Computed values

formula; symmetry; system; functional; remark; result; experiment
orthorhombic Mg₂ZnCd₂O₅; Imm2; -; MS-PBEl; -; CBM effective mass 0.22 m_0; -
tetragonal CsLiCdSe₂; I-4m2; -; PBEsol+D3(BJ); -; mean atomic volume 25.8 A^3/atom; -
orthorhombic InAl₄Sb₅; Imm2; (001) in-plane biaxial strain of +1.5%; DFT-PBEsol; -; mean atomic volume 30.6 A^3/atom; -
CaBi2HfO6; R3; -3.6% biaxial strain in the (0001) plane, other dimensions held; GW (G0W0@r2SCAN); -; computed minimum direct band gap 4.421 eV; -
tetragonal OsGa₃; P4₂/mnm; (001) in-plane biaxial strain of -2.4%; DFT-r2SCAN; without LO-TO splitting; highest optical phonon frequency at Γ 346 cm-1; -
D03 Fe₃Ga; -; +4.5% [001]/[110] shear strain; TM; -; net magnetization 1.69 μB per atom; -
tetragonal Ca₃Ag₂Ge; P4/mmm; -; AM05; -; E_f -0.38 eV atom⁻¹; -
trigonal YHf₂N₃; P-3m1; uniaxial strain ∥ [0001]: -2%; SevenNet-0 (machine-learned potential); -; mean atomic volume 12.4 A^3/atom; -
orthorhombic Ge₃Si; Pmma; -; DFT-r2SCAN; -; "a 3.970 angstrom; b-axis lattice constant 3.970 angstrom; lattice parameter c 11.19 angstrom; calculated density 4.633 g/cm^3; avg. NN distance rNN 2.418 angstrom"; -
Ba2ZrSnO6; R-3; -; MS-PBEl; -; formation energy referenced to the R-3c phases of BaSnO₃ and BaZrO₃ -23.70 meV atom⁻¹; -
AgInTe2O8; C2/m; +3% biaxial strain in the (001) plane, other dimensions held; DFT-HSE06; -; "computed minimum direct band gap 2.130 eV; strain-induced change in total energy 9.951 meV atom⁻¹; avg. in-plane stress (+ = tension) 2.910 GPa"; -
monoclinic HgSn₂ZnS₄; C2/m; -; DFT-r2SCAN; without LO-TO splitting; highest optical phonon frequency at Γ 391 cm-1; -
hexagonal ZnV₄GaC₂; P-6m2; -; r2SCAN+SOC; -; E_f -0.54 eV atom⁻¹; -
SrPt3Ga2; P6/mmm; -; DFT-HSE06; -; "c33 278.4 GPa; c44 59.32 GPa; ν_VRH 0.290; speed of sound (longitudinal, polycrystalline) 4.311 km/s; transverse sound velocity vt of the polycrystalline aggregate 2.344 km/s; Debye temperature derived from elastic moduli 294.9 K"; -
rhombohedral NaScCuAgCl₆; R3; -; AM05; -; "directionally averaged hole effective mass (harmonic mean) 3.312 m_0; highest phonon frequency at q = 0 for the cell used in the calculation 304.4 cm-1"; -
K2CaPbO4; P2/m; -; DFT-r2SCAN; -; directionally averaged hole effective mass (harmonic mean) 1.728 m_0; -
tetragonal NaGaS₂; I-42d; in the AgGaS₂ lattice; DFT-PBEsol; -; computed minimum direct band gap 3.158 eV; -
white P; P-1; external pressure of 1 GPa; DD-r2SCANH; -; computed minimum direct band gap 3.921 eV; P (fibrous red phosphorus, P-1) at ambient pressure: band gap = 1.9 eV
As2Al2N3P; Pmm2; -; PET-OMAD-S (machine-learned potential); -; lowest q = 0 optical phonon frequency ν_opt (minus sign if imaginary) 111.2 cm-1; -
monoclinic CsK₂Co₃Se₆; C2/m; -; HLE17; doubtful; CBM effective mass 0.48 m_0; -
trigonal Zr₂S₂SeTe; P3m1; (0001) in-plane biaxial strain of +0.5%; HSE06+D3(BJ); -; "density of electronic states g(E) within roughly 0.2 eV on either side of the Fermi level 0.176 states/eV per atom; strain-induced change in total energy 0.532 meV atom⁻¹; avg. in-plane stress (+ = tension) 0.727 GPa"; -
monoclinic ZnIn₂Cl₄; C2/m; -; DFT (LDA); -; B0 33 GPa; -
tetragonal In₂PtAg; P4/mmm; -; DFT-r2SCAN; doubtful; Fermi velocity averaged over the Fermi surface 10.81 10⁵ m/s; -
rhombohedral RbYTe₂; R-3m; in the RbScTe₂ lattice; HLE17; -; computed bandgap energy 1.64 eV; -
Ba2TlSbO6; I4/m; at 4 GPa; DFT-PBEsol; -; computed bandgap energy 0.70 eV; -
Nb2Co3Cu; R-3m; -; PBEsol+DMFT; -; "max. long-lived d moment (PM state) 0.281 μ_B; largest instantaneous d-shell magnetic moment 1.763 μ_B; quasiparticle mass renormalization 1.406"; -
tetragonal NbRhPtPd; I-4m2; -; DFT-r2SCAN; -; "density of electronic states g(E) within roughly 0.2 eV on either side of the Fermi level 0.609 states/eV per atom; Fermi velocity averaged over the Fermi surface 3.884 10⁵ m/s; ħω_p (directional average) 4.767 eV; in-plane Drude plasma frequency 4.651 eV; ħω_p,c 4.992 eV; bulk resistivity × MFP, directional mean 10.86 10⁻¹⁶ Ω m²"; -
cubic MgZrIrGa; F-43m; -; DFT-PBEsol; -; E_f -0.59 eV atom⁻¹; -
monoclinic Cu₂HgSnSTe₂Se; Cm; -; DFT-r2SCAN; -; E_f -0.25 eV atom⁻¹; -
orthorhombic Sc₃As₂S; Immm; -3% biaxial strain in (100), no Poisson relaxation; DFT (LDA); doubtful: the average over energy may be far from the value at the Fermi level itself, and can even change the other way; density of electronic states g(E) within roughly 0.2 eV on either side of the Fermi level 0.278 states/eV per atom; -
hexagonal Na₂TiF₆; P-62m; in the Na₂ZrF₆ lattice; DFT-r2SCAN; -; "orientationally averaged electronic relative permittivity εr,∞ 2.577; static refractive index n(0) averaged over directions 1.605; Δn (ne − no) 0.141"; unstrained Na2TiF6 (hexagonal, P321): refractive index = 1.412 (at 589 nm, along c)
orthorhombic Pt₂Ni₂CuRu₃; Fmmm; -; DFT-PBEsol; -; mean atomic volume 12.9 A^3/atom; -